crystal & symmetry & case & theory & figure of merit zT at 600 K and optimal electron doping, with κ$_{l}$ scaled from its 300 K value \\
\hline
Ba$_{4}$PdAs$_{2}$ & Cc, No. 9 & - & derived from AMSET without the carriers' screening of phonons (r2SCAN's bands fitted to HSE06's, with spin-orbit coupling), and from the phonons' Boltzmann equation (r2SCAN+rVV10) & 0.53 \\
stannite-type Cu$_{2}$CdSiTe$_{4}$ & - & temperature: 300 & derived from AMSET without the carriers' screening of phonons (r2SCAN's bands fitted to HSE06's, with spin-orbit coupling), and from the phonons' Boltzmann equation (r2SCAN) & 0.46 \\
HgZnGeTe$_{4}$ & I-4, No. 82 & temperature: 300 & derived from AMSET without the carriers' screening of phonons (r2SCAN's bands fitted to HSE06's, with spin-orbit coupling), and from the phonons' Boltzmann equation (r2SCAN+rVV10) & 0.63 \\
As$_{2}$Te$_{2}$Se & P2$_{1}$/c, No. 14 & temperature: 300 & derived from AMSET without the carriers' screening of phonons (r2SCAN's bands fitted to HSE06's, with spin-orbit coupling), and from the phonons' Boltzmann equation (r2SCAN+rVV10) & 1.31 \\
PbSn$_{2}$GeTe$_{4}$ & Cm, No. 8 & temperature: 300 & derived from AMSET without the carriers' screening of phonons (r2SCAN's bands fitted to HSE06's, with spin-orbit coupling), and from the phonons' Boltzmann equation (r2SCAN+rVV10) & 1.54 \\
thallium indium selenide & R-3m, No. 166 & temperature: 300 & derived from AMSET without the carriers' screening of phonons (r2SCAN's bands fitted to HSE06's, with spin-orbit coupling), and from the phonons' Boltzmann equation (r2SCAN+rVV10) & 0.79 \\
BaCu2SnTe4 & P3121 & temperature: 600, bands: hse06, carriers: electrons, doping: 19 & derived from AMSET without the carriers' screening of phonons (r2SCAN's bands fitted to HSE06's, with spin-orbit coupling), and from the phonons' Boltzmann equation (r2SCAN+rVV10) & 1.01 \\
SrPt$_{4}$As$_{6}$ & C2/c, No. 15 & - & derived from AMSET without the carriers' screening of phonons (r2SCAN's bands fitted to HSE06's, with spin-orbit coupling), and from the phonons' Boltzmann equation (r2SCAN) & 0.46 \\